We ran MACE-MPA-0+D3(BJ) (machine-learned potential) on monoclinic Sb4S3Te3 (P2/m) and found that its bulk modulus B0 is 30 GPa.
When tetragonal BaCaTi2O6 (P4mm) is calculated with MACE-MPA-0 (machine-learned potential), the bulk modulus B0 is 81 GPa.
When Cu2InGaO4 (Imm2) is calculated with SevenNet-0 (machine-learned potential), the bulk modulus B0 is 138 GPa.
We ran DFT-PBEsol on trigonal ZrMoN2 (P-3m1) and found that its bulk modulus B0 is 304 GPa.
We ran MACE-MPA-0 (machine-learned potential) on rhombohedral NaLiTa2O6 (R32) and found that its bulk modulus B0 is 140 GPa.
When t-Te is calculated with PBE+D3(BJ), the bulk modulus B0 is 36 GPa. Experiment gives it a bulk modulus of 23.3 GPa (298 K).
We ran PET-OMat-S (machine-learned potential) on monoclinic Zr2PbSi3 (C2/m) and found that its bulk modulus B0 is 104 GPa.
We ran AM05 on wurtzite GaN (P63mc) and found that its bulk modulus B0 is 184 GPa. Experiment gives GaN (P63mc) a bulk modulus of 200 GPa.
We ran WC on trigonal InGaSb2 (P3m1) and found that its bulk modulus B0 is 46 GPa.
We ran PET-OMat-S (machine-learned potential) on monoclinic Ge2HfN4 (Cc) and found that its bulk modulus B0 is 142 GPa.
We ran DFT-PBEsol on hexagonal In2CO (P-6m2) and found that its bulk modulus B0 is 121 GPa.
When Li3Zn (Fm-3m) is calculated with PBE+D3, the bulk modulus B0 is 22 GPa.
We ran PET-OMat-S (machine-learned potential) on tetragonal YGaN2 (P4/mmm) and found that its bulk modulus B0 is 146 GPa.
We ran DFT-r2SCAN on hexagonal ZrC (P63/mmc) and found that its bulk modulus B0 is 227 GPa. As measured, ZrC (NaCl type, Fm-3m) has a bulk modulus of 227.9 GPa.
We ran PET-OMat-S (machine-learned potential) on orthorhombic WMoN2 (Pmm2) and found that its bulk modulus B0 is 353 GPa.
When cubic RbCdBr3 (Pm-3m) is calculated with PBE+D3(BJ), the bulk modulus B0 is 28 GPa.
We ran SevenNet-l3i5 (machine-learned potential) on hexagonal Ni4Ge3Si3 (P-6m2) and found that its bulk modulus B0 is 148 GPa.
When W3NbSi8 (C2/m) is calculated with PET-OMat-S (machine-learned potential), the bulk modulus B0 is 205 GPa.
We ran PBE+D3(BJ) on trigonal Ti2SSe3 (P3m1) and found that its bulk modulus B0 is 43 GPa.
When ScTaH2 (Pmmm) is calculated with PET-MAD-S 1.6 (machine-learned potential), the bulk modulus B0 is 122 GPa.
We ran DFT (LDA) on HfTaGe2 (P4/mmm) and found that its bulk modulus B0 is 154 GPa.
When MgScSe2I (P2/m) is calculated with DFT-PBEsol, the bulk modulus B0 is 31 GPa.
We ran DFT (LDA) on half-Heusler ScPtSb and found that its bulk modulus B0 is 134 GPa.
We ran MACE-MPA-0 (machine-learned potential) on orthorhombic NbMo2 (Fmmm) and found that its bulk modulus B0 is 275 GPa.
We ran PET-MAD-S 1.6 (machine-learned potential) on orthorhombic Ta2W3MoN6 (Amm2) and found that its bulk modulus B0 is 293 GPa.
When rhombohedral double perovskite Ba2BiTaO6 is calculated with SevenNet-l3i5 (machine-learned potential) (remark: doubtful: the cell is unstable against strain in DFT), the bulk modulus B0 is 125 GPa.
We ran MACE-MPA-0+D3(BJ) (machine-learned potential) on cubic Li3SbS4 (P-43m) and found that its bulk modulus B0 is 10 GPa.
We ran MACE-MPA-0 (machine-learned potential) on Ni2AgInSb (P3m1) and found that its bulk modulus B0 is 91 GPa.
When InGaSe3 (P63/mmc) is calculated with DFT-PBEsol, the bulk modulus B0 is 63 GPa.
We ran DFT-PBE on trigonal TiSiC2 (P3m1) and found that its bulk modulus B0 is 181 GPa.
When tetragonal Au2Ga (I4/mmm) is calculated with DFT-PBEsol, the bulk modulus B0 is 133 GPa.
We ran MACE-MPA-0 (machine-learned potential) on cubic Ir2Sb (Fm-3m) and found that its bulk modulus B0 is 181 GPa.